DFT results

* monoclinic NiFeRu2 (C2/m), (001) in-plane biaxial strain of +2.4%, no out-of-plane cell relaxation: DFT-PBE density of states within about 0.2 eV of the Fermi energy 1.214 states/eV per atom, Fermi-surface average of v_F 3.412 10⁵ m/s, degree of spin polarisation around E_F -5.75 %, largest local magnetic moment (spin contribution) 2.341 μ_B
* hexagonal Ru2Ba (P6/mmm): DFT-PBE formation energy 0.4 eV/atom
* MgGeZn2O4 (P-42m): SevenNet-0 (machine-learned potential) formation energy -1.5 eV/atom
* trigonal GaCdCuO3 (P3m1), pressure: 12 GPa: DFT-PBEsol (remark: doubtful: the average over energy may be far from the value at the Fermi level itself, and can even change the other way) density of states within about 0.2 eV of the Fermi energy 0.601 states/eV per atom
* CuAu-I ordered InGaAs2 (P-4m2), +3% uniaxial strain along [110]: PET-OMat-S (machine-learned potential) mean atomic volume 27 Å³/atom
* WSTe, two-dimensional (2D) nanosheet, isotropic in-plane strain of -0.5%: PBE0@PBE (remark: doubtful) EA 2.5 eV
* orthorhombic ordered Al0.5In0.5N (Pmma): HSE06@PBE theoretical smallest direct gap 1.659 eV [experiment: Al0.5In0.5N (alloy, wurtzite, P63mc): optical gap = 2.56 eV (film, sputtered on sapphire, degenerate n-type 10^20-10^21 cm-3, Burstein-Moss shifted)]
* orthorhombic Zr2HfSiO8 (Pmmm): mBJ electron band mass 0.73 mₑ